First-principles data

Ta₂RhRu (space group No. 123) by DFT-LDA -> DOS within ~0.2 eV of EF 1.019 states/eV per atom
FrRb₂Ag₃Sb₂ (space group No. 166) by rev-vdW-DF2 -> formation energy per atom -0.34 eV per atom
Cd3Pt4Hg (space group I4/mmm) by SCAN+rVV10 -> DOS within ~0.2 eV of EF 0.259 states/eV per atom
AgCu8 (space group I4/mmm) by HSEsol (remark: doubtful: the k-mesh, or the interpolation on it, may be too coarse) -> DOS within ~0.2 eV of EF 0.223 states/eV per atom
RbMgBi (space group P4/nmm) by WC -> electron band mass 0.05 m0
Ti₂CoAl₃ (space group No. 166), under 4 GPa pressure by r²SCAN -> DOS within ~0.2 eV of EF 0.828 states/eV per atom
Co₃PtN (space group No. 221) by SevenNet-0 (machine-learned potential) (remark: without LO-TO splitting) -> highest-frequency Γ mode without LO–TO splitting 370 cm-1
ZrTi₂Mo (space group No. 123) by r²SCAN -> unit cell dimension a 3.228 angstrom, unit-cell parameter c 6.940 angstrom, density ρ 6.498 g/cc, average nearest-neighbor distance 2.787 angstrom
CsAu₃Te₂ (space group No. 164) by r²SCAN (remark: doubtful: it relaxed to a cell whose proportions differ from the given one's by over 8%) -> computed minimum direct band gap 2.604 eV
Zr₃Pb (space group No. 194), cell parameters taken from Zr₃Ga by PET-OMAD-S (machine-learned potential) -> lowest q = 0 optical phonon frequency ν_opt (minus sign if imaginary) 50.44 cm-1
NiB₂ (space group No. 59) by r²SCAN (remark: without LO-TO splitting) -> highest-frequency Γ mode without LO–TO splitting 886 cm-1
B4P3Sb (space group Amm2), +1.5% uniaxial strain along [100] by HSE -> computed minimum direct band gap 1.255 eV